{"formula": "OsInO4", "sg": "P21/c", "xc": "MACE-MPA-0 (machine-learned potential)", "bulk modulus K [GPa]": 170}
{"formula": "PbSnO3", "sg": "P4/mbm", "xc": "r2SCAN", "onset of the high-absorption region (α ≥ 10/μm) [eV]": 3.771, "589 nm reflectivity [%]": 17.92, "real part of the complex refractive index at 589 nm": 2.468, "extinction coefficient at 589 nm": 0.000, "real part of the complex refractive index at 193 nm": 2.411, "extinction coefficient at 193 nm": 1.279}
{"formula": "MnFe4Pd2Ni", "sg": "P4/mmm", "case": "-1.2% uniaxial deformation along [100]", "xc": "r2SCAN", "atomic volume [A^3/atom]": 13}
{"formula": "Lu2AsTe", "sg": "P63/mmc", "xc": "HSE06", "remark": "without LO-TO splitting", "highest-frequency Γ mode without LO–TO splitting [cm⁻¹]": 204}